First-principles data

When Ga substituting for Sb in Hf2Ti2BiSb (I4mm) (1 in 5) is calculated with DFT (PBEsol), the substitution energy is 0.10 eV.
When aluminum substituting for germanium in SrRu<sub>2</sub>Ge<sub>2</sub> (I4/mmm, no. 139) (1/10 substitution) is calculated with r2SCAN+rVV10 (remark: doubtful: it includes the strain energy of another functional's geometry), the substitution energy is 0.59 eV.
We ran PET-OMat-S (machine-learned potential) on magnesium substituting for silver in Ag<sub>2</sub>GeS<sub>3</sub> (Cm, no. 8) (1/12 substitution) and found that its substitution energy is -1.99 eV.
When antimony substituting for selenium (site 1 of 5) in Mg<sub>2</sub>Cd<sub>4</sub>SSe<sub>5</sub> (Pm, no. 6) (1/10 substitution) is calculated with DFT (r2SCAN), the substitution energy is 3.03 eV.
We ran DFT (PBEsol) on iron substituting for platinum in TaPtCuZn (F-43m, no. 216) (1/8 substitution) and found that its substitution energy is 1.36 eV.
When antimony substituting for palladium in BaPdCl<sub>4</sub> (Pbcn, no. 60) (1/4 substitution) is calculated with PET-OMat-S+D3(BJ) (machine-learned potential), the substitution energy is -0.45 eV.
When phosphorus substituting for nitrogen (site 1 of 5) in Ti<sub>3</sub>Cr<sub>3</sub>CN<sub>5</sub> (P3m1, no. 156) (1/20 substitution) is calculated with r2SCAN+rVV10 (remark: not the ground state), the substitution energy is 4.64 eV.
When yttrium substituting for strontium in orthorhombic SrSnO<sub>3</sub> (Pnma, no. 62) (1/8 substitution) is calculated with DFT (PBEsol), the substitution energy is -0.76 eV.
We ran SevenNet-l3i5 (machine-learned potential) on indium substituting for tin (site 2 of 4) in Sn<sub>4</sub>SiGe<sub>5</sub> (Cm, no. 8) (1/12 substitution) and found that its substitution energy is 0.14 eV.
When Cd substituting for Bi (site 1 of 2) in Bi2InSb3Te9 (P3m1) (1 in 6) is calculated with DFT (LDA) (remark: doubtful: it includes the strain energy of another functional's geometry), the substitution energy is 0.19 eV.
We ran r2SCAN+rVV10+SOC on Ag substituting for In in Hf2Nb2In (I4/mmm) (1 in 5) (remark: doubtful: it includes the strain energy of another functional's geometry) and found that its substitution energy is 0.65 eV.
When Ge substituting for Cd in Cu2CdSiS4 (Pmn21) (1 in 4) is calculated with optB88-vdW (remark: doubtful: it includes the strain energy of another functional's geometry), the substitution energy is 1.22 eV.